DFT results

Na5Li2P5O16 in No. 15 by r2SCAN+rVV10 => V/N 12.3 Å³/atom
BiScO3 in No. 15 by a calculation of effective masses (r2SCAN on HSE06's structure, without spin-orbit coupling) => hole effective mass in the lightest direction 2.36 m₀, highest hole effective mass in any crystal direction 3.67 m₀, splitting between the top two valence bands at the VBM 0.16 eV, smallest splitting between the lowest and next conduction bands near the conduction band minimum 0.66 eV, smallest separation ΔE_min to the next band for near-edge hole states 0.03 eV, splitting between the spin-up and spin-down conduction band minima 0.00 eV
Y2ZnH2 in No. 139 by GGA-PBEsol => mass density 5.21 g/cc, total density of states (TDOS) at E_F 0.37 per eV per atom
D022 NbPd3 in No. 139 by r2SCAN, for the best-conducting or the mean polarisation (remark: above a zero of ε1 at 0.77 eV that is too damped to count) => lowest plasmon energy ħω_p (highest-conductivity or averaged polarization) 9.07 eV
Li3N in P6/mmm by r²SCAN => r2SCAN starting-point direct band gap 1.73 eV
TlBiTi2O6 in No. 123 by r2SCAN+rVV10 => V/N 15.1 Å³/atom
Y2Mg4Cd2Te in No. 139 by r²SCAN (remark: the magnetic order is undecided) => total magnetic moment per atom 0.15 Bohr magnetons per atom
Zr2TlN MAX phase by GGA-PBEsol => line resistivity at 8 nm linewidth and 300 K (square cross-section) 55.7 uOhm cm